First-principles data

compound  symmetry  system  functional  remark  result
FeTa2B2  #127  -  r²SCAN  -  N(E) within ~0.4 eV of EF 0.346 states/eV per atom; degree of spin polarisation around EF 24.66 %; largest local spin magnetic moment μ_spin 1.990 Bohr magnetons
InHS  #2  arsenic replacing sulfur (AsS), substitution level 1/8  LDA  -  total magnetic moment per cell 0.913 Bohr magnetons; largest local spin magnetic moment μ_spin 0.321 Bohr magnetons
Ag3Au12Mn  #123  -  optB86b-vdW  doubtful  N(E) within ~0.4 eV of EF 0.354 states/eV per atom
Ti4Zr3As4  #71  -  r²SCAN  -  a-axis length 3.601 Å; b-axis length 7.704 Å; c-axis length 14.12 Å
H6AlO4I  C2/c  Hg substituting for Al, 1 in 4  PBEsol  -  ΔE_sub 8.8 eV
ordered GaAs0.75Sb0.25  #121  -  r²SCAN  -  a-axis length 5.787 Å; c-axis length 11.55 Å
KZrTe2  R3m  -  r²SCAN  -  average volume per atom 32 Å³ per atom
Ra2TeF2  I4/mmm  Sb substituting for Te, 1 in 5  r²SCAN  doubtful  largest local spin magnetic moment μ_spin 0.590 Bohr magnetons
PdIn4  P4/nbm  -  PBEsol  -  average volume per atom 23 Å³ per atom
Cu2NiO4  #70  palladium replacing nickel (PdNi), substitution level 1/4  HISS  -  total magnetic moment per cell 8 Bohr magnetons; largest local spin magnetic moment μ_spin 2.094 Bohr magnetons
GaCrSe3  #36  -  sX-LDA  doubtful: the run may have ended in a false, metastable or unconverged electronic or spin state  calculated bandgap energy 0.5 eV
(100) ordered In0.4Al0.6N surface  #5  7.3 Å slab  HSE06  -  E_vac − E_VBM 4.5 eV
MgSc2CSb  P4/mmm  -  HSE06  -  N(E) within ~0.4 eV of EF 0.323 states/eV per atom
(100) Al6Au2Pd surface  #71  6.3 Å slab  PBEsol  doubtful  N(E) within ~0.2 eV of EF 0.344 states/eV per atom
(11-20) SnAuBa surface  #194  7.0 Å slab  HSE06  -  calculated bandgap energy 0.0 eV
(001) NbTaGe surface  #62  12.7 Å slab  HSE06  doubtful: it includes the strain energy of another functional's geometry  E_surf 2.4 J/m2